Calculated properties

crystal, system, theory, remark, result
α-cristobalite SiO₂(101) surface with 4.9 single silanol groups per nm², "band of the O-H stretch of OH bonded to Hf (the 2nd highest in wavenumber of 3 such; one mode per cell) at the reacting site after the step O-HfCl(OH)2* + H2O → O-Hf(OH)3* + HCl (earlier: HfCl4 binds at O-H and loses Cl as HCl, then H2O replaces the grafted group's Cl with OH, releasing HCl (twice)), cell covering 1.6 square nanometres", r²SCAN+rVV10, such values missed their lab check in r2SCAN+rVV10; the product may have lower forms, vibrational frequency in the harmonic approximation 3852 1/cm; Morse-corrected vibrational frequency 3667 1/cm; harmonic frequency with H replaced by D 2806 1/cm
"hydroxylated hexagonal La2O3(0001), with 10.0 OH per nm²", "band of the bend of OH bonded to three La (one mode per cell) at the reacting site after the step O-H* + SiMe3(NMe2) → O-SiMe3* + HNMe2, 1.2 nm² cell", PBEsol, such values missed their lab check in r2SCAN+rVV10; one of several forms of this termination; the product may have lower forms, vibrational frequency in the harmonic approximation 521 1/cm